DFT results

We ran HSE06 ΔSCF on r2SCAN+rVV10 geometries on an N atom (bonded to 2 C and Al; accepting an H bond from O) of intact adsorbed Al(NMe2)3 on amorphous SiO2 bearing 4.1 OH groups per square nanometer (adsorbed at an areal density of 0.69/nm²) (remark: not checked against measurements; one small patch, and a learned potential made the glass; the surface is metastable, as it has a lower form; at best metastable, as a reacted form is lower) and found that its N 1s binding energy shift relative to N bonded to 2 C and Al in gas-phase Al(NMe2)3 is 0.59 eV. We ran HSE06 on r2SCAN geometries on an O atom (bonded to 1 In, 1 Ga and 1 Zn; 3.82 Å from the defect) at an O vacancy (charge +2; the missing O was bonded to 1 In, 1 Ga and 2 Zn; nearest metals In at 2.2 Å, Ga at 2.4 Å, Zn at 2.4 Å, Zn at 2.5 Å and In at 3.6 Å) in InGaZnO4 (amorphous, quench rate = 270 K/ps) (remark: such values missed their lab check; a learned potential made the glass; the sign means little, as η is near 1) and found that its ¹⁷O quadrupolar coupling constant C_Q is -4.65 MHz. When a free-standing (100) slab of tetragonal (P42/nmc) HfO2 with 8 cation layers (indices referred to a 3.6 × 3.6 × 5.2 Å cell, 3 O adsorbed as peroxide per 37 Å² surface cell on each side) is calculated with r2SCAN+rVV10 (remark: not checked against measurements; it may have no barrier to the lower form; only metastable), the interlayer spacing between cation layers 1 and 2 (numbered from the surface with the higher vacuum level) is 1.646 Å, the interlayer spacing between cation layers 2 and 3 (numbered from the surface with the higher vacuum level) is 1.871 Å, the interlayer spacing between cation layers 3 and 4 (numbered from the surface with the higher vacuum level) is 1.804 Å, the interlayer spacing between cation layers 4 and 5 (numbered from the surface with the higher vacuum level) is 1.751 Å, the interlayer spacing between cation layers 5 and 6 (numbered from the surface with the higher vacuum level) is 1.817 Å and the interlayer spacing between cation layers 6 and 7 (numbered from the surface with the higher vacuum level) is 1.822 Å. When the reaction cyclo[C(C(CH3)2)CHCHC(CH3)CHCH]* + O* → cyclo[C(C(CH2)(CH3))CHCHC(CH3)CHCH]* + OH* on Ru(0001) is calculated with harmonic transition-state theory on RPBE//rev-vdW-DF2, the log₁₀(k_1/s⁻¹), forward step, per site with θ = 1 for each adsorbed reactant, T = 200 °C is -3.1, the log₁₀(k_1/s⁻¹), forward step, per site with θ = 1 for each adsorbed reactant, T = 300 °C is -0.4, the log₁₀(k_1/s⁻¹), forward step, per site with θ = 1 for each adsorbed reactant, T = 400 °C is 1.6 and the log10(k_rev/s⁻¹) at 300 °C, per site at unit coverages is 2.1. When RP Sr4Ti3O10 ((001) film clamped to the lattice of SrRuO3, space group Cmc21, the ideal Ruddlesden-Popper cell's axes a ≤ b) is calculated with DFT-PBEsol (remark: not checked against measurements; functionals disagree on whether it's polar; the cell is polar, so this may be a frozen ferroelectric's response; its symmetry isn't settled), the formal-charge ionic polarization is 2.0 μC/cm².